Simulation summary

PBEsol+DMFT gives hexagonal Mn3Sn (at 2 GPa) a maximum long-time d-shell magnetic moment in the paramagnetic phase of 3.375 Bohr magnetons and a maximum short-time (τ = 0) d-shell moment of 3.562 Bohr magnetons.
PBEsol+DMFT gives Sr2CoPO6 (Fm-3m) a maximum long-time d-shell magnetic moment in the paramagnetic phase of 3.725 Bohr magnetons and a maximum short-time (τ = 0) d-shell moment of 3.756 Bohr magnetons.
PBEsol+DMFT gives CrTi2HfN4 (R3m) a maximum long-time d-shell magnetic moment in the paramagnetic phase of 1.859 Bohr magnetons and a maximum short-time (τ = 0) d-shell moment of 2.408 Bohr magnetons.
PBEsol+DMFT predicts that CrAu5 (C2/m) has a maximum long-time d-shell magnetic moment in the paramagnetic phase of 4.483 Bohr magnetons and a maximum short-time (τ = 0) d-shell moment of 4.545 Bohr magnetons.
PBEsol+DMFT gives K2CuAuBr6 (I4/mmm) a maximum long-time d-shell magnetic moment in the paramagnetic phase of 0.003 Bohr magnetons and a maximum short-time (τ = 0) d-shell moment of 0.254 Bohr magnetons.
PBEsol+DMFT gives MgTiIrGa (F-43m) a maximum long-time d-shell magnetic moment in the paramagnetic phase of 0.023 Bohr magnetons and a maximum short-time (τ = 0) d-shell moment of 1.629 Bohr magnetons.
PBEsol+DMFT gives MnFe8Pd3 (Pmmm) a maximum long-time d-shell magnetic moment in the paramagnetic phase of 3.585 Bohr magnetons and a maximum short-time (τ = 0) d-shell moment of 3.737 Bohr magnetons.
PBEsol+DMFT predicts that MgTaRu2 (Fm-3m) has a maximum long-time d-shell magnetic moment in the paramagnetic phase of 0.044 Bohr magnetons, a maximum short-time (τ = 0) d-shell moment of 1.416 Bohr magnetons and a quasiparticle mass renormalisation of 1.092.
PBEsol+DMFT predicts that Co2Ni3Pt3Al4 (Pm) (at 5 GPa) has a maximum long-time d-shell magnetic moment in the paramagnetic phase of 0.620 Bohr magnetons, a maximum short-time (τ = 0) d-shell moment of 1.541 Bohr magnetons and a quasiparticle mass renormalisation of 1.662.
PBEsol+DMFT predicts that Hf5FeZn4 (P4/mmm) has a maximum long-time d-shell magnetic moment in the paramagnetic phase of 0.548 Bohr magnetons, a maximum short-time (τ = 0) d-shell moment of 1.748 Bohr magnetons and a quasiparticle mass renormalisation of 1.320.
PBEsol+DMFT gives VOCl2 (C2/m) (on the lattice of NbOCl2) a maximum long-time d-shell magnetic moment in the paramagnetic phase of 1.046 Bohr magnetons, a maximum short-time (τ = 0) d-shell moment of 1.669 Bohr magnetons and a quasiparticle mass renormalisation of 4.321.
PBEsol+DMFT gives Na2MnSiSe4 (P-4) (+1% biaxial strain in the (100) plane) a maximum long-time d-shell magnetic moment in the paramagnetic phase of 4.758 Bohr magnetons and a maximum short-time (τ = 0) d-shell moment of 4.784 Bohr magnetons.
PBEsol+DMFT predicts that CuAlF6 (P-3) (-2.4% biaxial strain in the (0001) plane, other dimensions held) has a maximum long-time d-shell magnetic moment in the paramagnetic phase of 1.801 Bohr magnetons and a maximum short-time (τ = 0) d-shell moment of 1.848 Bohr magnetons.
PBEsol+DMFT gives MoCr2C (Cmcm) a maximum long-time d-shell magnetic moment in the paramagnetic phase of 0.166 Bohr magnetons, a maximum short-time (τ = 0) d-shell moment of 1.900 Bohr magnetons and a quasiparticle mass renormalisation of 1.217.
PBEsol+DMFT predicts that FePt6Ag (I4/mmm) has a maximum long-time d-shell magnetic moment in the paramagnetic phase of 2.962 Bohr magnetons and a maximum short-time (τ = 0) d-shell moment of 3.106 Bohr magnetons.
PBEsol+DMFT gives Na2PbMnP2O8 (P-3m1) a maximum long-time d-shell magnetic moment in the paramagnetic phase of 4.849 Bohr magnetons and a maximum short-time (τ = 0) d-shell moment of 4.864 Bohr magnetons.
PBEsol+DMFT predicts that TaNbO4 (R3m) has a maximum long-time d-shell magnetic moment in the paramagnetic phase of 0.210 Bohr magnetons, a maximum short-time (τ = 0) d-shell moment of 1.432 Bohr magnetons and a quasiparticle mass renormalisation of 1.090.
PBEsol+DMFT gives Ca2MnS3 (C2/m) (at 4 GPa) a maximum long-time d-shell magnetic moment in the paramagnetic phase of 4.768 Bohr magnetons and a maximum short-time (τ = 0) d-shell moment of 4.792 Bohr magnetons.
PBEsol+DMFT predicts that MgTi2O4 (Cmcm) (+1.5% biaxial strain in the (001) plane) has a maximum long-time d-shell magnetic moment in the paramagnetic phase of 0.227 Bohr magnetons, a maximum short-time (τ = 0) d-shell moment of 1.340 Bohr magnetons and a quasiparticle mass renormalisation of 1.468.
PBEsol+DMFT predicts that MgCoIrSn (F-43m) (-3% biaxial strain in the (110) plane) has a maximum long-time d-shell magnetic moment in the paramagnetic phase of 0.382 Bohr magnetons, a maximum short-time (τ = 0) d-shell moment of 1.371 Bohr magnetons and a quasiparticle mass renormalisation of 1.680.
PBEsol+DMFT gives Co4PtRh3 (R3m) a maximum long-time d-shell magnetic moment in the paramagnetic phase of 1.080 Bohr magnetons, a maximum short-time (τ = 0) d-shell moment of 1.727 Bohr magnetons and a quasiparticle mass renormalisation of 2.232.
PBEsol+DMFT gives SrV2O6 (strontium metavanadate) (P-31m) a maximum long-time d-shell magnetic moment in the paramagnetic phase of 0.000 Bohr magnetons and a maximum short-time (τ = 0) d-shell moment of 1.433 Bohr magnetons.
PBEsol+DMFT gives TiNbV2N4 (P4/mmm) (+1% biaxial strain in the (110) plane) a maximum long-time d-shell magnetic moment in the paramagnetic phase of 1.818 Bohr magnetons and a maximum short-time (τ = 0) d-shell moment of 2.353 Bohr magnetons.
PBEsol+DMFT gives CaCoSb2 (P4/nmm) (at 6 GPa) a maximum long-time d-shell magnetic moment in the paramagnetic phase of 0.373 Bohr magnetons, a maximum short-time (τ = 0) d-shell moment of 1.381 Bohr magnetons and a quasiparticle mass renormalisation of 1.534.